First-principles data

Sr2AgCl6 (P2_1/c, #14) / r2SCAN+rVV10 / electron mass (at 13° from c): 3.5 m_e / electron mass (at 13° from the normal to the bc plane): 11 m_e / electron mass (along b): 17 m_e
Ca3LaS4 (Cmmm, #65) / r²SCAN / field gradient Vzz (La): -0.83 ×10²¹ V/m² / field gradient's asymmetry (La): 0.98 / quadrupole coupling size (La): 4.14 MHz / highest NQR line (La): 0.796 MHz
PdPtAuAl (P4mm, #99) / r²SCAN / states at the Fermi level per eV per atom of its element (Pd 4d): 0.19 / states at the Fermi level per eV per atom of its element (Pt 5d): 0.23 / states at the Fermi level per eV per atom of its element (Au 5d): 0.10 / states at the Fermi level per eV per atom of its element (Al 3p): 0.28
Cs2MnSe2 (Ibam, #72) / r2SCAN+rVV10 / density: 4.47 g/cm³
RbScIn2Cl6 (R-3, #148) / r2SCAN+rVV10 shifted to the HSE06 gap / onset of direct absorption at 1 per μm: 4.19 eV / calculated onset above band gap: 0.10 eV / onset of direct absorption at 10 per μm: 4.27 eV / direct absorption at 589 nm: 0.00 per μm / efficiency of an ideal solar cell 0.5 μm thick by direct absorption: 0.0 %
IrPt3Si4 (Pm) / r²SCAN / states at the Fermi level: 0.22 per eV per atom
α-SrCN2 (Pnma) / r2SCAN shifted to the HSE06 gap / onset of direct absorption at 1 per μm: 5.74 eV / calculated onset above band gap: 0.90 eV / onset of direct absorption at 10 per μm: 6.04 eV / direct absorption at 589 nm: 0.00 per μm / efficiency of an ideal solar cell 0.5 μm thick by direct absorption: 0.0 %
Zr9Cu2P4 (P4/mbm, #127) / r²SCAN / unscreened plasma energy of free electrons: 2.29 eV / least unscreened plasma energy over polarisations: 1.90 eV / lowest plasmon: 17.89 eV / sunlight absorbed by an opaque piece: 47 % / daylight through a 10 nm film: 28 % / width of hyperbolic range: 0.00 eV